First-principles data

an ordered TiTa0.5Nb1.5(010) slab [P-1] (5.3 Å film) was studied in PET-OMAD-S (machine-learned potential), where its surface energy γ equals 2.3 J/m2.
Within HSE06, a CaIrO3(110) slab [Cmcm] (6.0 Å film) (remark: doubtful: it includes the strain energy of another functional's geometry) is found to have a surface energy γ of 1.4 J/m2.
Within PBEsol, an In3GaP3Sb(010) slab [Amm2] (8.4 Å film) is found to have a surface energy γ of 0.7 J/m2.
Within r2SCAN, an Al2B2P3Sb(11-20) slab [R3m] (9.1 Å film) is found to have a surface energy γ of 0.8 J/m2.
Within PBEsol, a ZrTi2V2N5(110) slab [I4/mmm] (6.4 Å film) is found to have a surface energy γ of 1.3 J/m2.
The (110) surface of MgV2Ir3 [P4/mmm] (9.9 Å film) was studied in SevenNet-0 (machine-learned potential), where its surface energy γ equals 1.8 J/m2.
The (100) surface of PtPb2 [I4/mcm] (10.5 Å film) was studied in SevenNet-l3i5 (machine-learned potential), where its surface energy γ equals 0.3 J/m2.
a Ca2LaIr(010) slab [Pnma] (14.4 Å film) was studied in mBEEF (remark: doubtful: it includes the strain energy of another functional's geometry), where its surface energy γ equals 0.5 J/m2.
Within HSE06, a NiSeS(001) slab [P2_13] (5.7 Å film) (remark: doubtful: it includes the strain energy of another functional's geometry) is found to have a surface energy γ of -0.3 J/m2.
a LaScP(100) slab [I4/mmm] (4.2 Å film) was studied in r2SCAN, where its surface energy γ equals 1.0 J/m2.
Within PBEsol, a ZnInGeAs3(010) slab [Cm] (6.1 Å film) is found to have a surface energy γ of 0.6 J/m2.
Within LDA, a BaMgPdAl(11-20) slab [R3m] (11.2 Å film) (remark: doubtful: it includes the strain energy of another functional's geometry) is found to have a surface energy γ of 0.8 J/m2.
a LaYS3(010) slab [P2_1/m] (11.9 Å film) was studied in HISS (remark: doubtful: it includes the strain energy of another functional's geometry), where its surface energy γ equals 0.9 J/m2.
The (110) surface of Ta4WRu [P4/mmm] (4.5 Å film) was studied in PBEsol, where its surface energy γ equals 3.0 J/m2.
The (11-20) surface of AuAg [P-6m2] (8.6 Å film) was studied in LDA (remark: doubtful: it includes the strain energy of another functional's geometry), where its surface energy γ equals 1.4 J/m2.
Within optB88-vdW, the (110) surface of LaYGa2 [P4/mmm] (20.5 Å film) (remark: doubtful: it includes the strain energy of another functional's geometry) is found to have a surface energy γ of 1.1 J/m2.
a Mg5La2Y(110) slab [I4/mmm] (5.2 Å film) was studied in PBEsol, where its surface energy γ equals 0.9 J/m2.
Within PET-OMat-S (machine-learned potential), a Ni3P(001) slab [Cmcm] (16.4 Å film) is found to have a surface energy γ of 1.9 J/m2.
a Hf2ZrTiN2(010) slab [Amm2] (7.5 Å film) was studied in PBEsol, where its surface energy γ equals 2.5 J/m2.
Within EAM (force field), a Co2AgAl4(11-20) slab [R-3m] (5.6 Å film) is found to have a surface energy γ of 1.3 J/m2.
a CuAl8(110) slab [I4/mmm] (11.9 Å film) was studied in HISS (remark: doubtful: it includes the strain energy of another functional's geometry), where its surface energy γ equals 1.1 J/m2.
The (100) surface of Zr2N2O [I4/mmm] (10.0 Å film) was studied in LDA (remark: doubtful: it includes the strain energy of another functional's geometry), where its surface energy γ equals 1.2 J/m2.
Within PBEsol, an YPtNi(10-10) slab [P-62m] (17.6 Å film) is found to have a surface energy γ of 1.8 J/m2.
a Zr4N5(001) slab [C2/m] (13.6 Å film) was studied in PBEsol, where its surface energy γ equals 1.4 J/m2.